r²SCAN run on monoclinic AlYSr₂Li₄SiN₆ [Cm] finished: volume = 12.1 Å³/atom
r²SCAN+rVV10 run on triclinic CaFe₄As₂O₂₄S₄ [P-1] finished: volume = 12.7 Å³/atom